formula & space group & system & theory & remark & Ti 2p core-level binding energy shift relative to substitutional Ti on the Hf site in charge state 0 [eV] \\
\hline
tetragonal HfSiO4 (hafnium silicate) & I41/amd, No. 141 & Ti–H defect pair (Ti_{Hf}–H_{i}), charge +1, atom: Ti with 8 O at 1.91 to 2.33 Å, part of the defect & HSE06 ΔSCF on r²SCAN geometries & such values missed their lab check, which had only other elements & 0.36 \\